Computed values

Within DFT (PBEsol), an ordered alloy with Ti on 1 of 16 Si sites in Si (Fd-3m) (neutral Si15Ti cell of symmetry F-43m, in shear on (111) along [11-2], other stresses relaxed) (remark: not checked against measurements; the structure may change to another form before the highest stress; the unstrained cell is only metastable, so the peak may mark the guest's rearrangement and not the crystal's failure; earlier instabilities weren't tested; the guest probably rearranges at a first, lower peak) is found to have an ideal shear strength (a later, higher peak of the true stress) of 4.32 GPa.
Ga2O3 (R-3c) (corundum-type, under pure shear stress along [2-1-10] on (0001)) was studied in RPBE (remark: the same calculation in r2SCAN missed its lab check), where its ideal shear strength (first peak of the true stress) equals 6.05 GPa.
Within r²SCAN+rVV10, S2Sn (P-3m1) (1T polytype, shear on the (0001) plane along [1-100], all other stress components relaxed) (remark: this method missed its lab check; the indices depend on the axes' setting, which may be turned 180° about c from the usual one) is found to have an ideal shear strength (first peak of the true stress) of 0.38 GPa and a ratio of the ideal strength to the shear modulus of 0.039.
VAl3 (I4/mmm) (D022 structure, in shear on (010) along [100], other stresses relaxed) was studied in DFT (PBEsol) (remark: the same calculation in r2SCAN missed its lab check), where its ideal shear strength (first peak of the true stress) equals 23.5 GPa.
Be (P63/mmc) (in shear on (0001) along [2-1-10], other stresses relaxed) was studied in DFT (PBEsol) (remark: the same calculation in r2SCAN missed its lab check), where its ideal shear strength (first peak of the true stress) equals 19.6 GPa.
Within RPBE, Si2Ti (Cmcm) (C49 structure, axes a < c < b, shear on (001) along [100], all other stresses relaxed) (remark: the same calculation in r2SCAN missed its lab check; in r2SCAN an instability sets in before the peak) is found to have an ideal shear strength (first peak of the true stress) of 16.2 GPa.
O2Zr (Pca2_1) (polar orthorhombic, axes b < c < a, shear on the (001) plane along [100], other stress components relaxed) was studied in DFT (PBEsol) (remark: the same calculation in r2SCAN missed its lab check; the functionals may not fail in the same way), where its ideal shear strength (first peak of the true stress) equals 5.02 GPa.
Within RPBE, Ti2N (P42/mnm) (anti-rutile-type structure, in shear on (010) along [001], other stresses relaxed) (remark: the same calculation in r2SCAN missed its lab check) is found to have an ideal shear strength (first peak of the true stress) of 19.4 GPa.